Formula, Space group, System, Method, Remark, N↑ − N↓ summed over all Co atoms [electrons], N↑ − N↓ summed over all O atoms [electrons], N↑ − N↓ summed over all Ti atoms [electrons]
rutile TiO2, P42/mnm, "Co on Ti's site, charge 0, spin 1/2, about C1 symmetry", PBEsol on HSE06 geometries, "a lower, rearranged state exists", 0.68, 0.35, -0.03